Compound	Symmetry	Functional	Mean electron mass [m_e]
Sc2Lu2S3O4	Amm2	DFT-r2SCAN	0.36
Ir2As2TeSe	P2_1	DFT (LDA)	0.33
IrNaS2	R3m	DFT-r2SCAN	0.37
SnSrLi2Te2Se2	Fmm2	DFT-r2SCAN	0.41
SrBaSbCl	R3m	PBEsol+D3(BJ)	0.35
Zn3Ga2O6	R3m	DFT-r2SCAN	0.22
Na2SiTeO6	R3	r2SCAN+D3(BJ)	0.54
Nb2Mg4O9	P6_3/m	DFT-r2SCAN	1.17